Simulation summary

At the r²SCAN+rVV10 level, antipolar orthorhombic (Pbca) Hf0.5Zr0.5O2 with Ge on 6.25% of the cation sites (clamped to the polar phase's (111) plane at -1% biaxial strain, in its own lowest orientation, one quasi-random Hf15Zr15Ge2O64 cell) shows an effective coordination number (ECN) of Ge of 5.8, a mean Ge bond length of 1.945 angstrom, an effective coordination number (ECN) of Hf of 6.8, a mean Hf bond length of 2.130 angstrom, an effective coordination number (ECN) of Zr of 6.8 and a mean Zr bond length of 2.143 angstrom.
According to r2SCAN, Al on Si's site next to C on Si's site in alpha-quartz SiO2 (P3221) (charge 0, C1 symmetry, local vibrational mode: the 2nd highest of 2) (remark: its lab check passed, but had no case like this) has a ¹²C→¹³C isotope shift of the harmonic frequency for the defect's C atom of -35.4 cm⁻¹.
According to rev-vdW-DF2//r²SCAN+rVV10, H2O adsorbed on a full inhibitor layer of (dimethylamino)trimethylsilane (bound by SiMe3(NMe2) + H* → SiC3H9* + C2H7N; 2.7 per nm²) on amorphous MoO3 with 4.1 OH per nm² (a model of molybdenum's native oxide) (1.46 nm² cell) (remark: r2SCAN+rVV10 missed its lab check on layers' densities and losses; one patch of a glass that a learned potential made) has an adsorption energy for molecular (undissociated) adsorption, negative if favourable of -0.34 eV.
According to r²SCAN+rVV10//rev-vdW-DF2, the reaction IrCp(CO)2* → Ir(CO)2* + (Cp)* on Ir(211) (remark: this method puts whole depositions too far uphill; a pose with a barely broken bond is lower) has an energy of reaction with all species adsorbed separately of -0.86 eV.